{"formula": "YFeF6", "case": "Co_Fe center in a sheet, doped with 16.7% cobalt", "xc": "HSE12", "calculated maximum bandgap in the neighbourhood of the Fermi energy [eV]": 4.818, "calculated HOMO-LUMO energy gap ΔEHL [eV]": 4.818, "net magnetic moment of the simulation cell (spin only) [Bohr magnetons]": 29, "highest spin moment of any atom [Bohr magnetons]": 4.399}
{"formula": "CuSnBiSe3", "sg": "P21/m", "xc": "hybrid DFT (HSE06)", "calculated maximum bandgap in the neighbourhood of the Fermi energy [eV]": 1.061, "calculated HOMO-LUMO energy gap ΔEHL [eV]": 1.061}